## bimolecular gas-phase exchange IrH₃F₃ + SiH₄ → IrH₄F₂ + SiH₃F
PW6B95-D3(BJ)//ωB97X-D3(BJ) results
remark: not checked against measurements; a species has a lower, rearranged form; strong spin-orbit coupling is left out; a species is a high-lying quartet, not what would really form
ΔH_rxn at 298 K: -128.6 kJ/mol

## gas-phase oxidative addition Ru(Me-amd)2(CO) + Si2H6 → Ru(Me-amd)2(SiH3)2(CO), Me-amd: N,N'-dimethylacetamidinate
PBE0-D3(BJ)//ωB97X-D3(BJ) results
remark: the same calculation in ωB97M-V missed its lab check on transition metals' reaction enthalpies; a species has a lower, rearranged form; the bond is only partly broken in the product
ΔH_rxn at 298 K: -123.3 kJ/mol